HSE06 hybrid DFT run on Fe(CF3SO3)2·6H2O (P-1) finished: calculated bandgap energy = 4.44 eV